First-principles data

monoclinic Rb$_{4}$BeAsP (space group Cm) was studied in DFT (r2SCAN) (remark: doubtful), where its hole effective mass (harmonic mean over directions) equals 1.971 m_e. orthorhombic LaNi$_{3}$PtGa$_{6}$ (space group Amm2) was studied in DFT (r2SCAN), where its DOS within ~0.4 eV of E$_{F}$ equals 0.390 states/eV per atom. Within DFT-PBEsol, Ca6In2O (space group Fm-3m) is found to have a DOS within ~0.2 eV of E$_{F}$ of 1.069 states/eV per atom. cubic ErOs$_{2}$ (space group Fd$\bar{3}$m) was studied in PET-OMat-S (machine-learned potential), where its heat of formation equals -0.31 eV atom⁻¹. Within MS-B86bl, hexagonal TiCo$_{7}$ (space group P$\bar{6}$m2) (remark: doubtful) is found to have a calculated bandgap energy of 0.00 eV. Within DFT-PBEsol, rhombohedral CuInSn$_{2}$O$_{6}$ (space group R3) (+1% strain applied along the [11$\bar{2}$0] axis) is found to have a total energy per atom referenced to zero strain of 0.669 meV per atom and a σ (uniaxial, tension positive) of 1.833 GPa. orthorhombic Al$_{4}$ZrGeO$_{10}$ (space group Amm2) was studied in rigid-ion Morse (force field) (remark: without LO-TO splitting), where its top zone-centre optical mode equals 1066 cm-1. Within SevenNet-0 (machine-learned potential), GaAlBAs3 (space group Cm) (remark: without LO-TO splitting) is found to have a top zone-centre optical mode of 573 cm-1. Within DFT-PBEsol, orthorhombic yttrium chloride (YCl$_{3}$) (space group Pmmn) (remark: doubtful) is found to have a hole effective mass (harmonic mean over directions) of 1.805 m_e. Within DFT (LDA), orthorhombic K$_{2}$PdH$_{3}$Cl (space group Amm2) is found to have an electron effective mass m* of 0.44 m_e. Within hybrid DFT (HSE06), 2H-CuAlO2 (space group P63/mmc) (+4.5% shear strain between [1-100] and [0001]) is found to have a calculated minimum direct band gap of 3.996 eV, a total energy per atom referenced to zero strain of 2.209 meV per atom and a shear stress of 1.571 GPa. Within rev-vdW-DF2+U, Cu2MnSiS3Se (space group Cm) is found to have an atomic volume of 19.7 Å3/atom.